Computed values

According to r2SCAN, Sr3CaCo4N4 (space group Pmmm) has a theoretical density of 4.90 g/cm³, an E_hull (compound itself excluded from the hull) of 17 meV atom⁻¹ and a cohesive energy of 4.40 eV per atom.
According to PBEsol, the (10-10) surface of Hf2Ti3RhSb3 (space group P63/mcm) has a work function φ of 4.2 eV.